{"compound": "gaseous Pt(nacnac)2", "system": "nacnac: N,N'-dimethyl-2,4-pentanediiminato", "method": "PBE0-D3(BJ)", "Pt-N bond length (central atom to ligand) [Å]": 2.035, "partial charge on the central Pt from IAO population analysis [e]": 0.71, "Bader charge of the central Pt atom [e]": 0.78}